Simulation summary

glassy Ta<sub>3</sub>N<sub>5</sub>, one N2 molecule by r2SCAN+rVV10 (remark: not checked against measurements; a learned potential made the glass; for the intact gas, which may also react with the glass) => solution energy E<sub>sol</sub> at the lowest-energy site (gas-phase reference, negative = bound, median over 5 simulation cells) 1.19 eV, incorporation energy with zero-point correction at the most stable site (from the free gas, negative if exothermic, median over 5 cells) 1.26 eV
glassy MgSiO<sub>3</sub>, one Ar atom by r2SCAN on r2SCAN+rVV10 geometries (remark: not checked against measurements; a learned potential made the glass) => solution energy E<sub>sol</sub> at the lowest-energy site (gas-phase reference, negative = bound, median over 5 simulation cells) 0.53 eV
glassy Y<sub>2</sub>Si<sub>2</sub>O<sub>7</sub>, one Ar atom by r2SCAN on r2SCAN+rVV10 geometries (remark: not checked against measurements; a learned potential made the glass) => solution energy E<sub>sol</sub> at the lowest-energy site (gas-phase reference, negative = bound, median over 5 simulation cells) 0.75 eV